First-principles data

When hcp Fe in P63/mmc (+0.5% biaxial strain in the (0001) plane) is calculated with optB88-vdW, the lowest optical phonon at the zone centre (negative if imaginary) is 209.1 cm⁻¹.

As measured, unstrained LiTaO3 (R3c) has an electronic permittivity of 4.53 (single crystal, along c, 300 K, infrared reflectivity fit) and a size of the birefringence of 0.006 (single crystal, at 589 nm). As measured, unstrained LiTaO3 (trigonal, R3c) has a refractive index of 2.176 (at 633 nm). When ferroelectric LiTaO₃ (-2.4% (0001) biaxial strain) is calculated with PBE, the lowest optical phonon at the zone centre (negative if imaginary) is 142.7 cm⁻¹, the mean electronic relative permittivity is 5.084, the long-wavelength refractive index (mean over directions) is 2.255 and the birefringence (extraordinary less ordinary index) is 0.055.

When CuSbPCl in P3m1 is calculated with MACE-MPA-0+D3(BJ) (machine-learned potential), the lowest optical phonon at the zone centre (negative if imaginary) is 44.97 cm⁻¹.

We ran PET-OMat-S (machine-learned potential) on RuCoNi2 in F-43m and found that its lowest optical phonon at the zone centre (negative if imaginary) is 172.1 cm⁻¹.

When monoclinic Fe₃Ni₃Se₈ in C2/m, #12 is calculated with MACE-MPA-0 (machine-learned potential), the lowest optical phonon at the zone centre (negative if imaginary) is 49.38 cm⁻¹.

We ran GFN1-xTB (tight binding) on tetragonal Al₅P₄As in I4̄m2, #119 and found that its lowest optical phonon at the zone centre (negative if imaginary) is 70.66 cm⁻¹.

When orthorhombic PdCoSi₂ in Pmn2₁, #31 is calculated with MACE-MPA-0 (machine-learned potential), the lowest optical phonon at the zone centre (negative if imaginary) is 99.94 cm⁻¹.

When orthorhombic Sc₃AlGaN₅ in Imm2, #44 (+0.75% (010) biaxial strain) is calculated with PBE, the lowest optical phonon at the zone centre (negative if imaginary) is 53.03 cm⁻¹.

When rhombohedral Ge₄S₇Se in R3m, #160 is calculated with MACE-MPA-0 (machine-learned potential), the lowest optical phonon at the zone centre (negative if imaginary) is 82.32 cm⁻¹.

As measured, unstrained SrF2 (Fm-3m) has a refractive index of 1.438 (at 589 nm, 298 K). As measured, unstrained SrF2 (fluorite, Fm-3m) has an electronic permittivity of 2.08. We ran PBEsol on cubic SrF₂ (-1% (110) biaxial strain) and found that its lowest optical phonon at the zone centre (negative if imaginary) is 216.9 cm⁻¹, its mean electronic relative permittivity is 2.289 and its long-wavelength refractive index (mean over directions) is 1.513.

We ran r2SCAN on a sheet of WSSe (+1% biaxial strain in its plane) and found that its lowest optical phonon at the zone centre (negative if imaginary) is 201.4 cm⁻¹.

When Pb2GeSSe2 in Immm is calculated with MACE-MPA-0 (machine-learned potential), the lowest optical phonon at the zone centre (negative if imaginary) is -131.5 cm⁻¹.

We ran PBE on CdHgS2 in P3m1 (-2% uniaxial strain along [0001]) and found that its lowest optical phonon at the zone centre (negative if imaginary) is 28.31 cm⁻¹.

We ran PET-OMat-S+D3(BJ) (machine-learned potential) on rhombohedral MoSTe in R3m, #160 and found that its lowest optical phonon at the zone centre (negative if imaginary) is 159.1 cm⁻¹.

We ran PBE on Sr4P3 in I-43d and found that its lowest optical phonon at the zone centre (negative if imaginary) is 62.17 cm⁻¹.

When tetragonal CdSnO₂ in P4mm, #99 (pressurized to 3 GPa) is calculated with CHGNet 0.3.0+D3(BJ) (machine-learned potential) (remark: doubtful: it relaxed to a cell whose proportions differ from the given one's by over 8%), the lowest optical phonon at the zone centre (negative if imaginary) is 96.27 cm⁻¹.

When trigonal Sc₅Al₃N₈ in P3m1, #156 is calculated with PET-MAD-S 1.6 (machine-learned potential), the lowest optical phonon at the zone centre (negative if imaginary) is 72.11 cm⁻¹.

When orthorhombic Mg₃RuC₄ in Immm, #71 is calculated with PBEsol, the lowest optical phonon at the zone centre (negative if imaginary) is -101.8 cm⁻¹.

When tetragonal Y₄AlN₅ in I4/mmm, #139 (in the Sc₄AlN₅ lattice) is calculated with PBEsol, the lowest optical phonon at the zone centre (negative if imaginary) is -226.9 cm⁻¹.

We ran PET-OMat-S (machine-learned potential) on rhombohedral Zn₂AsI in R3m, #160 (remark: doubtful: it relaxed to a cell whose proportions differ from the given one's by over 8%) and found that its lowest optical phonon at the zone centre (negative if imaginary) is 49.76 cm⁻¹.

When β-Si₃N₄ (pressurized to 5 GPa) is calculated with GFN1-xTB (tight binding), the lowest optical phonon at the zone centre (negative if imaginary) is 139.8 cm⁻¹.

We ran PET-OMat-S (machine-learned potential) on trigonal CaMn₂S₃ in P3̄m1, #164 and found that its lowest optical phonon at the zone centre (negative if imaginary) is 92.75 cm⁻¹.

When tetragonal TiRu₂Al in P4/mmm, #123 (uniaxial strain ε = +2% along [001]) is calculated with PBE, the lowest optical phonon at the zone centre (negative if imaginary) is 147.8 cm⁻¹.

When CuAu-ordered InGaSb₂ is calculated with PBEsol, the lowest optical phonon at the zone centre (negative if imaginary) is 41.44 cm⁻¹.